compound, space group, system, method, remark, result
Y2C3N6, C2/m, -3% biaxial strain in the (001) plane, HISS, -, atomic volume 12.0 Å³ per atom
SrCaPtAu, C2, -, r2SCAN, -, density of states N(E) averaged over approximately EF ± 0.4 eV 0.360 states/eV per atom
Li2InBS4, I-4, -, LDA, doubtful, hole effective mass mh* harmonically averaged over directions 1.139 m0
NbNi2, P6/mmm, 12 GPa, HSE06, -, theoretical bandgap energy 0.00 eV